Calculated properties

formula & system & theory & remark & core-level F 1s binding energy (from the vacuum level of the adsorbate-free surface, calibrated to one measured line) [eV] \\
\hline
hydroxylated (001) face of monoclinic-phase HfO₂ bearing 7.6 bridging OH groups per square nanometer & F atom (bonded to C; F-C 1.32 Å; one of 2 alike) of intact adsorbed hexafluoroacetylacetone (enol), adsorbate coverage of 0.95 per nm² & r2SCAN ΔSCF on r2SCAN+rVV10 geometries & its lab check passed, but had no case like this; at best metastable, as a reacted form is lower & 693.65 \\